Calculated properties

| compound | space group | system | functional | remark | result |
|---|---|---|---|---|---|
| RbI | R3m | - | DFT (LDA) | - | hole mass (harmonic mean over directions) 1.221 m_e |
| Sr₃Al₂O₆ | R-3c | - | DFT-PBEsol | - | mean electron effective mass 0.41 m_e |
| Pb₃STeSe | C2/m | +2.4% (100) biaxial strain, out-of-plane dimension fixed | DFT-HSE06 | - | calculated smallest direct gap 0.989 eV; energy relative to the unstrained cell 10.05 meV/atom; mean in-plane stress, positive in tension 1.948 GPa |
| TaPtCu₂ | Pmmn | - | OFR2 | doubtful: it includes the strain energy of another functional's geometry | formation energy -0.28 eV/atom |
| Cu₃AgTiTe₄ | I222 | -2.4% (001) biaxial strain, out-of-plane dimension fixed | DFT-PBEsol | - | mean electron effective mass 0.79 m_e |
| PbSn₂ZnSe₄ | P2/m | - | DFT-HSE06 | - | calculated band gap 0.00 eV |
| SbSeO | I4/mmm | - | TM | - | calculated band gap 0.00 eV |
| FeCoNi₆B₄ | Amm2 | at 12 GPa | DFT-PBEsol | - | net magnetic moment 0.18 μB/atom |